| crystal | case | functional | remark | result |
|---|---|---|---|---|
| amorphous Al2O3 bearing 7.2 OH groups per square nanometer | C atom (bonded to 3 H and C; 5.3 Å above the adsorbate-free surface's top heavy atom; one of 3 alike) of intact adsorbed Zr(NEtMe)4, coverage = 0.45/nm2 | r2SCAN on r2SCAN+rVV10 geometries | one small patch, and a learned potential made the glass; the surface is metastable, as it has a lower form; at best metastable, as a reacted form is lower; a bond of the surface opens | atoms-in-molecules (AIM) charge on C in the ground state 0.04 e; final-state Bader charge of C, including the core-hole charge -1.08 e; number of electrons gained by the adsorbate on core-hole formation from Bader analysis, which overestimates the charge transfer 0.08; range of initial-state C 1s core-level shifts among like atoms (max − min) 0.11 eV |
| Ru(0001), with a full layer of H in fcc hollows | C atom (in C12H31MoN4, which has no bond to the surface; bonded to 3 H and C; one of 6 alike) of reacted Mo(NtBu)2(NMe2)2 (turned into C12H31MoN4 (with H from the slab, with no bond to the surface)), coverage 0.63 per nm² | r2SCAN on r2SCAN+rVV10 geometries | other products may be lower; the hole is probably overscreened in this small cell; a charge-transfer final state, so the main line may lie higher | final-state Bader charge of C, including the core-hole charge -1.11 e; number of electrons gained by the adsorbate on core-hole formation from Bader analysis, which overestimates the charge transfer 0.60 |
| hydroxylated monoclinic HfO2(-111) surface (2.3 terminal OH/nm², 2.3 bridging OH/nm²) | C atom (bonded to O and S, and to O of the surface) of intact adsorbed COS, coverage = 0.76/nm2 | r2SCAN on r2SCAN+rVV10 geometries | at best metastable, as a reacted form is lower; less sure, as electrons probably drifted into a level that the hole pulls down | final-state Bader charge of C, including the core-hole charge 0.17 e; number of electrons gained by the adsorbate on core-hole formation from Bader analysis, which overestimates the charge transfer 0.76 |
| bare (100)-oriented germanium surface with asymmetric dimers in a primitive (2×2) pattern | C atom (bonded to 3 F and C; one of 2 alike) of intact adsorbed hexafluoroacetylacetone (enol), coverage = 0.78/nm2 | r2SCAN on r2SCAN+rVV10 geometries | - | atoms-in-molecules (AIM) charge on C in the ground state 1.82 e; range of initial-state C 1s core-level shifts among like atoms (max − min) 0.15 eV |